Si(111), with one H on each top Si atom, band of the antisymmetric Hf-N stretch of N bonded to two C and Hf (mixed with the rock of CH3 bonded to C; skeletal bend at N bonded to two C and Hf; one mode per cell) at the reacting site after the step Si-H* + Hf(NEtMe)4 → Si-Hf(NEtMe)3* + HNEtMe, 1.2 nm² cell by r2SCAN+rVV10 (remark: the product may have lower forms) => vibrational frequency in the harmonic approximation 582 cm⁻¹, harmonic wavenumber ν̃ of the deuterated analogue (D instead of H) 507 cm⁻¹
α-quartz SiO2 (space group P3221), C on O's site next to Hf on Si's site, charge +1, C1 symmetry, local vibrational mode: the only one, mainly a stretch of O-C by PBEsol at r2SCAN's lattice (remark: its lab check passed, but had no case like this) => vibrational frequency in the harmonic approximation 1331 cm⁻¹
β-Si3N4(0001) with 6.0 NH2 and 6.0 NH per nm², band of the N-H stretch of hydrogen-bonded NH bonded to two Si (mixed with the N-H stretch of weakly hydrogen-bonded NH bonded to two Si; one mode per cell) at the reacting site after the step Mo(CO)6 → Mo(CO)5* + CO, 1.5 nm² cell by GGA-PBEsol (remark: such values missed their lab check in r2SCAN+rVV10; the product may have lower forms) => vibrational frequency in the harmonic approximation 3249 cm⁻¹
monoclinic HfO2 (space group P21/c), interstitial H next to interstitial H, charge 0, C1 symmetry, local vibrational mode: the 3rd highest of 4, a rattling of H2 mixed with its rotation, which is far from harmonic by RPBE at r2SCAN's lattice => vibrational frequency in the harmonic approximation 1075 cm⁻¹
hydroxylated α-Al2O3(0001), with 15.3 bridging OH per nm², band of the Mo-O stretch of O bonded to Mo (one mode per cell) at the reacting site after the step O-H* + MoOCl4 → O-MoOCl3* + HCl, 1.4 nm² cell by r2SCAN+rVV10 (remark: such values missed their lab check in r2SCAN+rVV10; the product may have lower forms) => vibrational frequency in the harmonic approximation 1006 cm⁻¹, harmonic wavenumber ν̃ of the deuterated analogue (D instead of H) 1004 cm⁻¹